DFT results

Calculations on cesium dodecaborate [Fm-3] with DFT (r2SCAN) yield a bulk modulus K of 11 GPa. With r2SCAN+rVV10, we obtain for Ge3SbTe4Y8 [R-3m] a bulk modulus K of 66 GPa. Calculations on Ca2AgGa3 [Fmmm] with DFT (r2SCAN) yield an energy width ΔE of the hyperbolic window of 0.00 eV and a mean imaginary dielectric constant ε₂ due to interband transitions at wavelengths of 800 to 2500 nm of 25. With r2SCAN+U, we obtain for Ag2VF6 [P42/mnm] a valence-band separation Ev1 − Ev2 within the VBM spin channel of 0.14 eV.